DFT results

Crystal; Space group; System; Method; Result
orthorhombic TbCo2Ni3; Cmmm, No. 65; (100) in-plane biaxial strain of +2%, no out-of-plane cell relaxation; PBEsol; "mean nearest-neighbour distance 2.458 Å; smallest first-neighbour distance of terbium 2.765 Å; longest Tb–neighbour distance in the first coordination sphere 3.164 Å"
monoclinic ordered PtGe0.25Si0.75; Cm, No. 8; under +4.5% shear between [100] and [001]; PBEsol; "mean nearest-neighbour distance 2.427 Å; smallest first-neighbour distance of germanium 2.423 Å; longest Ge–neighbour distance in the first coordination sphere 2.921 Å"
tetragonal divanadium nitride; I41/amd, No. 141; under +3.38% shear between [110] and [001]; PBEsol; "mean nearest-neighbour distance 1.928 Å; smallest first-neighbour distance of nitrogen 1.928 Å; longest N–neighbour distance in the first coordination sphere 1.986 Å"
Sn2Si3Ge5; C2; -3% uniaxial strain along [100], other dimensions held; PBEsol; "mean nearest-neighbour distance 2.418 Å; smallest first-neighbour distance of tin 2.588 Å; longest Sn–neighbour distance in the first coordination sphere 2.619 Å"
orthorhombic Zr3GeO8; Amm2, No. 38; lattice parameters set to Zr3HfO8 values; PBEsol; "mean nearest-neighbour distance 1.982 Å; average distance from the Ge site to its 4 nearest neighbors 1.932 Å"
tetragonal Ir2Cu; I4/mcm, No. 140; lattice parameters set to Al2Cu values; PBEsol; "mean nearest-neighbour distance 2.462 Å; average distance from the Ir site to its 15 nearest neighbors 2.917 Å"
orthorhombic Hf3Ti2NbN6; Amm2, No. 38; under +3.38% shear between [001] and [010]; PBE; "mean nearest-neighbour distance 2.180 Å; smallest first-neighbour distance of nitrogen 2.157 Å; longest N–neighbour distance in the first coordination sphere 2.276 Å"
SnSi9; I-4; on the lattice of GeSi9; r²SCAN; "mean nearest-neighbour distance 2.342 Å; average distance from the Sn site to its 4 nearest neighbors 2.535 Å"
GaAlAsSb; R3m; +2.4% biaxial strain in the (0001) plane, other dimensions held; PBEsol; "mean nearest-neighbour distance 2.549 Å; smallest first-neighbour distance of gallium 2.586 Å; longest Ga–neighbour distance in the first coordination sphere 2.670 Å"
monoclinic AgInCl4; C2/m, No. 12; lattice parameters set to AuInCl4 values; PBE+D3(BJ); "mean nearest-neighbour distance 2.568 Å; average distance from the Ag site to its 4 nearest neighbors 2.711 Å"
ordered BiScSe0.5Te2.5; -; 2D slab; PBEsol; "mean nearest-neighbour distance 2.908 Å; geometric thickness (center to center of the outermost atoms) 7.195 Å; a-axis lattice constant 4.170 Å; b lattice parameter 7.206 Å; average distance from the Sc site to its 6 nearest neighbors 2.887 Å"
SnSi3O8; C2/m; on the lattice of GeSi3O8; PBE; "mean nearest-neighbour distance 1.776 Å; average distance from the Sn site to its 6 nearest neighbors 1.985 Å"
TaNbMoP3; R3; +1.6% biaxial strain in the (10-10) plane, other dimensions held; PBEsol; "mean nearest-neighbour distance 2.513 Å; smallest first-neighbour distance of tantalum 2.517 Å; longest Ta–neighbour distance in the first coordination sphere 2.533 Å"
rhombohedral ordered Cd0.5Hg0.5S0.5Te0.5; R3m, No. 160; (0001) in-plane biaxial strain of +3%, no out-of-plane cell relaxation; PBE; "mean nearest-neighbour distance 2.690 Å; smallest first-neighbour distance of sulfur 2.568 Å; longest S–neighbour distance in the first coordination sphere 2.763 Å"
ZnTeO4; -; 2D slab; PBEsol; "mean nearest-neighbour distance 1.894 Å; geometric thickness (center to center of the outermost atoms) 4.446 Å; a-axis lattice constant 4.875 Å; b lattice parameter 4.894 Å; average distance from the Te site to its 4 nearest neighbors 1.909 Å"
orthorhombic ZrPtSi; Pnma, No. 62; (001) in-plane biaxial strain of +2.25%, no out-of-plane cell relaxation; PBEsol; "mean nearest-neighbour distance 2.595 Å; smallest first-neighbour distance of silicon 2.500 Å; longest Si–neighbour distance in the first coordination sphere 2.877 Å"